We ran DFT (r2SCAN) on SrPt2SnSi (space group P4/nmm) and found that its density ρ is 10.14 g/cm³, its mean NN distance is 2.671 Å, its lattice parameter a is 4.430 Å, its lattice constant c is 10.42 Å and its avg. distance from Sn to its 4 NNs is 2.772 Å.

We ran SevenNet-l3i5 (machine-learned potential) on CaRu2SiGe (space group I4mm) and found that its average volume per atom is 17.9 Å3/atom.